Calculated properties

Within rev-vdW-DF2, adsorbed CH3CH2I → adsorbed CH2CH2I + adsorbed H on Rh(111) bearing 2.5 Me-amd ligands per nm² (1.57 nm² cell, Me-amd: N,N'-dimethylacetamidinate) (remark: a reactant or product has no intact minimum) is found to have a C-H bond length in the transition state (breaking bond) of 1.45 angstrom, an imaginary frequency of the transition state (magnitude, rigid slab) of 802 1/cm, a Q_ads^TS (Bader, net) of -0.23 e and an E_ZPE(TS) − E_ZPE(IS) of -0.16 eV.
An O atom (bonded to 1 Ga and 2 Zn; 3.83 Å from the defect) at an O vacancy (charge +2; the missing O was bonded to 1 In and 2 Ga; nearest metals In at 1.9 Å, Ga at 2.5 Å, Ga at 2.6 Å, Ga at 3.0 Å and Ga at 3.3 Å) in amorphous oxide with a metal composition of In:Ga:Zn = 2:3:1 was studied in HSE06 on r2SCAN geometries (remark: such values missed their lab check; a learned potential made the glass), where its ¹⁷O C_Q equals 4.75 MHz.
Within DFT (PBEsol), Co on Nb's site at the 1/2⟨111⟩ edge dislocation in Nb (Im-3m) (Burgers vector 1/2⟨111⟩, line along ⟨112⟩, glide plane (110), one defect per 8.0 Å of line) is found to have a shortest interatomic distance to Co in the bulk crystal of 2.76 angstrom and a Löwdin partial charge of Co in bulk material of 0.38 e.
Within PBEsol on HSE06 geometries, Pt on Al's site in wurtzite AlN (P63mc) (charge -2, spin 1/2, about C1 symmetry, nucleus: N with 3 Al at 1.80 to 1.84 Å and 1 Pt at 2.06 Å, 2.06 Å from the atom with the most spin) is found to have an a_iso(¹⁴N) of -0.28 MHz, a ¹⁴N anisotropic hyperfine constant b (A∥ = a + 2b) of 4.35 MHz, a ¹⁴N NQCC of 1.71 MHz and a local spin population from Voronoi analysis of 0.079 electrons.
An O atom (bonded to 1 In and 2 Ga; 3.49 Å from the defect) at interstitial H (charge -1; as H on metal; nearest metals Zn at 1.8 Å, In at 1.8 Å, In at 2.7 Å, Zn at 3.3 Å and Zn at 3.3 Å) in amorphous oxide with a metal composition of In:Ga:Zn = 3:2:1 was studied in LAK on r2SCAN geometries (remark: such values missed their lab check; a learned potential made the glass; usually not the lowest form at this charge), where its ¹⁷O C_Q equals 5.17 MHz.
gallium antimonide (F-43m, No. 216) (in compression along [100], other stresses relaxed) was studied in DFT (r2SCAN), where its Ga-Sb bond length (most elongated or least shortened bond) under a compressive strain of 10% equals 2.638 angstrom, its Ga-Sb bond length (most elongated or least shortened bond) under a compressive strain of 12% equals 2.637 angstrom, its Ga-Sb bond length (most elongated or least shortened bond) under a compressive strain of 14% equals 2.639 angstrom, its Ga-Sb bond length (most elongated or least shortened bond) under a compressive strain of 16% equals 2.642 angstrom, its Ga-Sb bond length (most elongated or least shortened bond) under a compressive strain of 18% equals 2.645 angstrom and its Ga-Sb bond length (most elongated or least shortened bond) under a compressive strain of 20% equals 2.650 angstrom.
the reaction Al(CH3)* → Al* + CH3* on Al/Rh-terminated RhAl(110) precovered with 5.9 Al(CH3) per nm² (1.01 nm² cell) was studied in harmonic transition-state theory on rev-vdW-DF2 (remark: this method missed its lab check on clean surfaces' barriers; the layer rearranges into a higher form than its reference, and a lower one may exist; the barrier may be too high, as the path starts above the reactants' lowest state; the saddle has no imaginary mode on a rigid slab), where its log10 of the reverse rate coefficient in s⁻¹ per surface site at 300 °C, for unit coverages of the reacting species equals 11.0.
the surface reaction SiH4_ad → SiH3_ad + H_ad on Si-terminated MoSi2(112) (tetragonal phase) in the presence of 6.5 coadsorbed Br per nm² (1.24 nm² cell) was studied in optB88-vdW//rev-vdW-DF2 (remark: the same calculation in rev-vdW-DF2 missed its lab check on clean surfaces' barriers; the surface itself rearranges; the layer rearranges into a higher form than its reference, and a lower one may exist; the layer has a lower arrangement that the search missed), where its transition-state energy relative to the separately adsorbed products equals 0.61 eV.
An O atom (of a hydroxyl; neighbours In at 2.23 Å (which has 6 O), In at 2.26 Å (5 O); H at 0.971 Å; 0.97 Å from the defect) at interstitial H (charge +1; as a hydroxyl; nearest metals In at 2.6 Å, In at 2.6 Å, In at 2.8 Å, Ga at 2.8 Å and Ga at 3.0 Å) in amorphous In-Ga oxide (In:Ga = 2:1) (1 eV broadening, energy scale calibrated to ZnO's measured peak) was studied in r2SCAN with half a core hole (remark: such values missed their lab check; a learned potential made the glass), where its O K-edge absorption threshold (taken at a cross-section of 0.25 Mb) equals 532.58 eV, its O K-edge XAS centroid (528–548 eV) equals 539.40 eV, its O K-edge XANES peak energy (peak 1 of 3) equals 534.5 eV, its hν at the 2nd of 3 O K-edge absorption maxima equals 538.7 eV and its hν at O K-edge XAS peak 3 of 3 equals 545.9 eV.
The reaction O-Mg(C5H5)* + H2 → O-MgH* + CpH (co-reactant's ligand exchange; following O-H* + MgCp2 → O-Mg(C5H5)* + CpH; the grafted Mg is bonded to one O and one OH of the surface) on α-cristobalite SiO2(101) with a single-silanol density of 4.9 nm⁻² (1.63 nm² cell) was studied in HSE06-D3(BJ)//r2SCAN+rVV10 with a CCSD(T) cluster correction (remark: not checked against measurements), where its binding energy of the reactant to the surface (negative if bound) equals -0.05 eV, its net energy change from isolated reactants to isolated products equals 1.27 eV, its relative energy of the adsorbed product state before desorption (separated reactants = 0) equals 0.59 eV and its E_des of the gas-phase product equals 0.68 eV.
Within optB86b-vdW on r2SCAN geometries, a Na dopant on a W site in tungsten semicarbide (P-31m, No. 162) (rich limits set by the pure elements or spontaneous vacancies, ignoring other compounds) (remark: not checked against measurements) is found to have a solution energy of Na under W-rich conditions, relative to bulk Na of 1.83 eV and a solution energy of Na under C-rich conditions, relative to bulk Na of 1.75 eV.
the P21/c monoclinic phase of HfO2 with Pr dopants at 18.8% of cation sites and charge-neutralizing O vacancies at 4.69% of sites (stress-free, one quasi-random Hf26Pr6O61 cell) was studied in DFT-LDA, where its ⟨ε^S⟩, static relative permittivity equals 18.5, its lowest principal low-frequency permittivity at constant strain, electronic plus ionic equals 16.3, its intermediate principal static κ at fixed strain equals 18.7 and its highest principal component of the static clamped-strain permittivity equals 20.7.